Calculated properties

r²SCAN predicts that the (111) surface of L12 Zr3In (Zr3In-terminated, with Zr3In beneath) has an isotropic surface stress f (tensile positive) of 1.2 N/m.
HSE predicts that NiS6F2 (C2/m, no. 12) has a calculated monolayer bandgap E_g of 2.75 eV.